Q: What does r2SCAN on HSE06 geometries give for the Cu_Ti defect in rutile titanium dioxide (charge 0, spin 3/2, about C1 symmetry, nucleus: Cu with 6 O at 1.96 to 1.99 Å, part of the defect and with the most spin) (remark: not checked against measurements; a lower, rearranged state exists)?
A: The C_Q(⁶³Cu) is -13.2 MHz.